Task: estimate the HISS+SOC result for the (010) surface of PbSnS2 [C2/m] (16.4 Å film) (remark: doubtful: the cells may differ in a second way, such as a distortion that only some of them made, so their differences needn't come from the stated change).
Answer: calculated band gap 1.12 eV
When bulk PbSnS2 (Pnma) is measured, the optical gap is 1.05 eV.

Q: What does HSE06 give for Sc5AuAl4(110) surface [P4/mmm] (9.5 Å film)?
A: The calculated band gap is 0.00 eV.